DFT results

Fe4Rh5Cu (P4/mmm), (101) surface, 5.8 Å film by HSE -> calculated band-gap energy 0.00 eV
Ir₅Co₃Rh (Imm2) by v2-sregTM -> calculated band-gap energy 0.00 eV
Sr3Zr2PbO9 (P-3m1) by HSE -> calculated band-gap energy 5.00 eV
InZn₃ (Cmcm) by HSE -> calculated band-gap energy 0.00 eV
MgSn4ZnO6 (Cm) by r²SCAN+D3(BJ) -> calculated band-gap energy 0.86 eV
Y₂Te₃ (Fddd), (001) surface, 6.4 Å film by r²SCAN -> calculated band-gap energy 1.46 eV
MgRh3In2 (P-3m1), (10-10) surface, 7.7 Å film by r²SCAN -> calculated band-gap energy 0.00 eV
InAl3As3Sb (Cm) by r²SCAN -> calculated band-gap energy 0.78 eV
Au₆La (C2/c), (001) surface, 8.9 Å film by GGA-PBEsol -> calculated band-gap energy 0.00 eV
CaCuBi (P63mc) by HSE12+SOC -> calculated band-gap energy 0.00 eV
TiNi (P2₁/m), (100) surface, 11.3 Å film by GGA-PBEsol -> calculated band-gap energy 0.00 eV; vs experimental value: bulk TiNi (martensite, P21/m): band gap = 0 eV (metallic, no gap)
RhPt2B (Pmmn), (100) surface, 5.6 Å film by HSE -> calculated band-gap energy 0.00 eV
Y2Cu2GeSn (P3m1), (11-20) surface, 4.4 Å film by HISS -> calculated band-gap energy 0.42 eV
AlYMg (P6̄2m), (101̄0) surface, 19.0 Å film by r²SCAN+SOC -> calculated band-gap energy 0.00 eV
Pd₃Ca₂Sb₂ (C2/m) by r²SCAN+SOC -> calculated band-gap energy 0.00 eV
ZnO (Pbca) by optB88-vdW -> calculated band-gap energy 1.04 eV; vs experimental value: ZnO (wurtzite, P63mc): band gap = 3.4 eV (300 K)